Compound  Space group  System  Functional  Remark  Result
V<sub>7</sub>CaO<sub>12</sub>  Im-3  -  r²SCAN  -  density of states within about 0.4 eV of the Fermi energy 0.498 states/eV per atom; spin polarisation in the vicinity of the Fermi level 100 %; maximum spin magnetic moment on a single atom 2.086 μB
Lu<sub>2</sub>Br<sub>5</sub>  P2<sub>1</sub>/m  -  rVV10  doubtful: the average over energy may be far from the value at the Fermi level itself, and can even change the other way  density of states within about 0.4 eV of the Fermi energy 0.367 states/eV per atom
BAl<sub>5</sub>N<sub>5</sub>Sb  P3m1  -  vdW-DF  -  density of states within about 0.4 eV of the Fermi energy 0.121 states/eV per atom
SnTi<sub>8</sub>GeN<sub>4</sub>O<sub>2</sub>  Imm2  -1.2% biaxial strain in the (001) plane  r²SCAN  -  density of states within about 0.4 eV of the Fermi energy 0.489 states/eV per atom; energy difference ΔE with respect to the unstrained lattice 4.156 meV atom⁻¹; average in-plane stress (tensile positive) -4.851 GPa
GaMoTi<sub>4</sub>  P4/mcc  -  vdW-DF-cx  -  density of states within about 0.4 eV of the Fermi energy 1.281 states/eV per atom
Zr<sub>5</sub>S<sub>2</sub>Se<sub>4</sub>Te<sub>4</sub>  P3m1  -  r2SCAN+D3(BJ)  -  density of states within about 0.4 eV of the Fermi energy 0.227 states/eV per atom
PdCoSrO<sub>6</sub>  P-31m  -  r²SCAN  doubtful: a missing or small moment may come from starting with too little spin, or none  density of states within about 0.4 eV of the Fermi energy 0.620 states/eV per atom; spin polarisation in the vicinity of the Fermi level -29.74 %
Mn<sub>3</sub>PdPt<sub>2</sub>  P3m1  spins ferromagnetic  v2-sregTM  -  density of states within about 0.4 eV of the Fermi energy 1.013 states/eV per atom; spin polarisation in the vicinity of the Fermi level 21.09 %; maximum spin magnetic moment on a single atom 3.632 μB
Co4CuSe8  F-43m  +1% biaxial strain in the (111) plane, other dimensions held  GGA-PBEsol  -  density of states within about 0.4 eV of the Fermi energy 0.566 states/eV per atom; energy difference ΔE with respect to the unstrained lattice 1.588 meV atom⁻¹; average in-plane stress (tensile positive) 1.446 GPa
Mn2Ga2Si  P-3m1  spins alternating (11-20) planes  r²SCAN  -  density of states within about 0.4 eV of the Fermi energy 0.547 states/eV per atom; maximum spin magnetic moment on a single atom 2.573 μB
MoPtB2  Pnma  on the lattice of MoNiB2  GGA-PBEsol  -  density of states within about 0.4 eV of the Fermi energy 0.235 states/eV per atom
Ta3Pt2Ni  P21/m  on the lattice of Zr3Pt2Ni  HSE  -  density of states within about 0.4 eV of the Fermi energy 0.472 states/eV per atom
ReMo3SSe7  Pm  -  r2SCAN+D3(BJ)  -  density of states within about 0.4 eV of the Fermi energy 0.229 states/eV per atom
Ni<sub>7</sub>Co<sub>2</sub>Mn<sub>3</sub>  Pmmm  at 12 GPa  r²SCAN  -  density of states within about 0.4 eV of the Fermi energy 0.750 states/eV per atom; spin polarisation in the vicinity of the Fermi level -21.82 %; maximum spin magnetic moment on a single atom 3.371 μB
MoW<sub>3</sub>N<sub>4</sub>  Fmm2  -  GGA-PBEsol  -  density of states within about 0.4 eV of the Fermi energy 0.511 states/eV per atom; energy relative to the Imm2 ordering 0.658 meV atom⁻¹
Fe3CoNi8  Cmmm  +1% biaxial strain in the (001) plane  r2SCAN+rVV10  -  density of states within about 0.4 eV of the Fermi energy 0.527 states/eV per atom; spin polarisation in the vicinity of the Fermi level -47.26 %; maximum spin magnetic moment on a single atom 3.131 μB
AgAuLa<sub>2</sub>Mg<sub>4</sub>  Amm2  -  HSE  -  density of states within about 0.4 eV of the Fermi energy 0.485 states/eV per atom
Fe<sub>2</sub>LiB<sub>2</sub>  I4/mmm  -  DFT-LDA  -  density of states within about 0.4 eV of the Fermi energy 0.567 states/eV per atom; maximum phonon frequency at Γ (simulation cell) 780.1 cm-1; maximum spin magnetic moment on a single atom 1.406 μB; magneto-crystalline anisotropy energy per atom (positive values indicate an easy axis) 0.085 meV atom⁻¹; uniaxial magnetocrystalline anisotropy constant K<sub>u</sub> (positive for easy axis) 1.504 MJ/m³; orbital moment of the most magnetic element 0.046 μB
Tl<sub>2</sub>IrPO<sub>8</sub>  Cmmm  -  SCAN+rVV10  -  density of states within about 0.4 eV of the Fermi energy 0.176 states/eV per atom; spin polarisation in the vicinity of the Fermi level 25.02 %; maximum spin magnetic moment on a single atom 0.757 μB
YSi<sub>3</sub>  I4/mmm  -  HISS  -  density of states within about 0.4 eV of the Fermi energy 0.283 states/eV per atom
AlIn<sub>5</sub>N<sub>4</sub>Sb<sub>2</sub>  P3m1  -  DFT-LDA  -  density of states within about 0.4 eV of the Fermi energy 0.240 states/eV per atom
ZrRhP  Pnma  -  OFR2  -  density of states within about 0.4 eV of the Fermi energy 0.261 states/eV per atom
cubic Ti<sub>2</sub>MgO<sub>4</sub>  -  -3.6% biaxial strain in the (111) plane  GFN1-xTB (tight binding)  -  density of states within about 0.4 eV of the Fermi energy 1.028 states/eV per atom; energy difference ΔE with respect to the unstrained lattice 17.63 meV atom⁻¹; average in-plane stress (tensile positive) -9.368 GPa
Al<sub>7</sub>Ag<sub>2</sub>Y<sub>3</sub>  R-3m  -  r²SCAN  -  density of states within about 0.4 eV of the Fermi energy 0.341 states/eV per atom